Computed values

With PET-MAD-S 1.6 (machine-learned potential), we obtain for Ga₂NaTe₄Tl (space group I422, No. 97) a shear modulus (Hill average) of 13.03 GPa, a Young's modulus (Hill average) of 33.08 GPa, a highest zone-centre vibration of the computed cell of 229.3 cm⁻¹, an energy of mixing from TlGaTe2 and NaGaTe2 in the I4/mcm structure of 2.563 meV/atom, a Poisson's ratio (Hill average) of 0.270 and a longitudinal speed of sound in a polycrystal of 2.627 km/s. With PBE, we obtain for the (100) PbFCl-type BaFCl surface (film 8.9 angstroms in thickness) a surface energy of 0.36 J/m². Calculations on W on the Ta site in C15 Laves phase TaV<sub>2</sub> (substitution level 1/8) with PBE (remark: doubtful) yield a density of states within about 0.4 eV of the Fermi level of 0.900 states/eV per atom. Calculations on the (100) Ta<sub>2</sub>Nb<sub>3</sub>N<sub>5</sub> surface (space group C2, no. 5) (film 10.3 angstroms in thickness) with TPSS (remark: doubtful: it includes the strain energy of another functional's geometry) yield a surface energy of 3.33 J/m².